DFT results

crystal	space group	system	method	remark	result
tetragonal CsCaP	P4/nmm, tetragonal	-0.5% biaxial strain in the (001) plane	optB88-vdW	-	cell volume per atom 34.1 Å^3/atom
AlGaS2	Cm	-	r2SCAN+D3(BJ)	-	calculated minimum direct band gap 2.337 eV
cubic copper selenophosphate (Cu3PSe4)	P-43m, cubic	+1% biaxial strain in the (001) plane	PBEsol	without LO-TO splitting	highest Γ-point phonon frequency 306 1/cm
hexagonal Ti6HfAl	P-6m2, hexagonal	-	PBEsol	-	cell volume per atom 17.2 Å^3/atom
Li2TlAs	Fm-3m	-	MACE-MPA-0 (machine-learned potential)	without LO-TO splitting	highest Γ-point phonon frequency 254 1/cm
tetragonal CsKRb2Mg4P4	I4mm, tetragonal	-	r2SCAN	-	lattice parameter a 6.352 Å; c 16.10 Å; crystal density 2.885 g/cc; mean nearest-neighbor separation 2.918 Å; shortest bond length from Rb to its first coordination sphere 3.491 Å; largest Rb–ligand distance in the first coordination shell 4.492 Å
elpasolite K2LiAlH6	-	+1.6% biaxial strain in the (001) plane, other dimensions held	r2SCAN	-	static dielectric constant κ 9.8
Ta	Im-3m	-1.5% biaxial strain in the (111) plane, other dimensions held	r2SCAN+SOC	-	ρ0λ within the basal plane 4.244 10⁻¹⁶ Ω m²; bulk resistivity × MFP, c direction 4.196 10⁻¹⁶ Ω m²; E_strain 12.07 meV atom⁻¹; avg. in-plane stress (+ = tension) -7.147 GPa
Ca4BiTe2Br	I4/mmm	at 2 GPa	HSE06	-	calculated VBM–CBM gap 1.63 eV
tetragonal ordered Al0.5Ga0.5N	P-4m2, tetragonal	2 + 2 superlattice	r2SCAN	-	cell volume per atom 10.9 Å^3/atom
orthorhombic Nb3MoRu2	Cmmm, orthorhombic	+0.75% biaxial strain in the (001) plane	HSE06	-	average DOS within approximately ±0.2 eV of the Fermi level 0.403 states/eV per atom; E_strain 2.589 meV atom⁻¹; avg. in-plane stress (+ = tension) 3.591 GPa
monoclinic ordered NbS1.5Se0.5	Pm, monoclinic	-	PBEsol+DMFT	-	largest paramagnetic-state d-shell local moment at long times 0.240 Bohr magnetons; highest instantaneous on-site magnetic moment of the d electrons 1.691 Bohr magnetons; quasiparticle mass enhancement factor m*/mb 1.165
tetragonal Ir2ZnGa	I4/mmm, tetragonal	-	optB88-vdW	-	average DOS within approximately ±0.4 eV of the Fermi level 0.288 states/eV per atom
LaGeS	P4/nmm	-	r2SCAN	-	cell volume per atom 24.3 Å^3/atom
orthorhombic Cs2CdS2	Ibam, orthorhombic	+0.8% biaxial strain in the (010) plane	r2SCAN	without LO-TO splitting	highest Γ-point phonon frequency 266 1/cm
GaAl2Sb3	Imm2	-	PET-OMAD-S (machine-learned potential)	-	bulk modulus 48 GPa